{"formula": "InGaZnO₄ with an amorphous structure", "case": "Zn atom (bonded to 5 O; 3.68 Å from the defect) at an O vacancy (charge +2; the missing O was bonded to 2 In and 2 Ga; nearest metals Ga at 2.2 Å, In at 2.3 Å, Ga at 2.3 Å, In at 2.7 Å and Zn at 3.0 Å)", "xc": "LAK on r2SCAN geometries", "remark": "such values missed their lab check; a learned potential made the glass; includes a lasting rearrangement of the glass", "⁶⁷Zn C_Q [MHz]": 21.8}
{"formula": "InCl(NC₄H₈) + Cl⁻ channel of DEA to gaseous InCl₂(NC₄H₈)", "case": "ligand: pyrrolidino", "xc": "ωB97M-V//ωB97X-D3(BJ)", "remark": "not checked against measurements", "0 K thermochemical threshold energy [eV]": 0.06}
{"formula": "one Pt atom filling a single Al vacancy 2.1 Å beneath the Al/Ni-terminated (110) facet of NiAl", "xc": "RPBE on rescaled rev-vdW-DF2 geometries", "remark": "the same calculation in rev-vdW-DF2 missed its lab check on pure metals", "substitution energy E_sub (Pt on the Al site, elemental solid reference states) [eV]": 0.70, "E_segr from a like site at 4.2 Å depth to this site (negative if exothermic) [eV]": 0.12}
{"formula": "amorphous Al2O3 with 7.2 OH per nm²", "case": "reaction O-H* + Mo(PhEt)2 → O-Mo(PhEt)(PhEt·H)* (Mo(PhEt)2 = bis(ethylbenzene)molybdenum) at a full inhibitor layer of (dimethylamino)trimethylsilane (bound by SiMe3(NMe2) + H* → SiC3H9* + C2H7N; 2.7 per nm²), less one molecule per cell,, 1.11 nm² cell, gas at 10 Pa", "xc": "transition-state theory on r2SCAN+rVV10", "remark": "not checked against measurements; crowded by its periodic images; one patch of a glass that a learned potential made; the product can fall back, so it assumes a further step that takes 1 s; the slab has a lower form; with estimated vibrations", "log10 of the net turnover frequency in s⁻¹ at 150 °C, neglecting competing reactions": -20.2, "log10 of the net turnover frequency in s⁻¹ at 250 °C, neglecting competing reactions": -19.4, "log10 of the net turnover frequency in s⁻¹ at 350 °C, neglecting competing reactions": -18.9}
{"formula": "removal of one fluorine atom from an isolated CHF₂OCH₃ molecule to leave CH₃OCHF", "case": "parent molecule: difluoromethyl methyl ether", "xc": "ωB97M-V//ωB97X-D3(BJ)", "remark": "not checked against measurements", "ΔE_diss(0 K) [eV]": 5.33}
{"formula": "Mo + Cl dissociation channel of the isolated MoCl molecule", "xc": "CCSD(T)//ωB97X-D3(BJ)", "remark": "not checked against measurements", "ΔE_diss(0 K) [eV]": 3.72}
{"formula": "gaseous ZrCl2(OH)⁻", "case": "singlet, anion of: dichloro(hydroxo)zirconium", "xc": "B2GP-PLYP-D3(BJ)//ωB97X-D3(BJ)", "relative electronic energy of the triplet (singlet = 0) [eV]": 0.33}
{"formula": "cleavage of nitrogen from surface-bound CCN, with C2 and N both staying adsorbed, on C54-TiSi₂(111) terminated by silicon", "xc": "harmonic transition-state theory on r2SCAN+rVV10//rev-vdW-DF2", "remark": "the same calculation in rev-vdW-DF2 missed its lab check on barriers; the surface itself rearranges; a much lower path may exist", "log10(k1/s⁻¹), forward step, T = 200 °C": -1.1, "log10(k1/s⁻¹), forward step, T = 300 °C": 1.4, "log10(k1/s⁻¹), forward step, T = 400 °C": 3.2, "base-10 logarithm of the per-site reverse rate constant in s⁻¹ at 300 °C and unit coverages": -0.9}
{"formula": "ferroelectric LN", "case": "H in an interstitial position (Hᵢ)", "xc": "DD-RSH-CAM", "remark": "a lower state may be missing; the carriers may be the host's own; a charge may not be stable; not checked against measurements", "lowest value of q among the stable charge states [e]": -1}
{"formula": "N_O-F complex near the a-Al₂O₃/a-InGaZnO₄ interface", "case": "6.5 Å into the amorphous InGaZnO4 from interface 1", "xc": "HISS", "remark": "one site in one model; shallow levels aren't counted; includes a wider rearrangement of the stack; its depth differs with its charge", "stable charge state at the a-InGaZnO₄ VBM [e]": 4, "stable charge state at the CBM of amorphous InGaZnO₄ [e]": -2}
{"formula": "N_O in a-In₂O₃", "case": "at an O site originally bonded to In at 2.09 Å, In at 2.14 Å, In at 2.21 Å, In at 2.27 Å, Fermi level at the conduction band minimum, against ½N2 and ½O2", "xc": "HSE06", "remark": "a learned potential made the glass; not checked against measurements, and a related check on crystals missed; a single hole may be bound too weakly; one site in one model", "charged-state formation energy (q = 0) [eV]": 5.18}
{"formula": "Si₀.₅Ge₀.₅(100)-(2×1) with the dangling bond of each dimer atom saturated by one H", "case": "Si2H6 adsorbed, 1.22 nm² cell, gas at 10 Pa", "xc": "transition-state theory on optB88-vdW//r2SCAN+rVV10", "remark": "not checked against measurements; one random arrangement of the alloy", "log10 of the fractional coverage of physisorbed or chemisorbed intact molecules in equilibrium with the gas at 250 °C, not counting reactions": -7.7}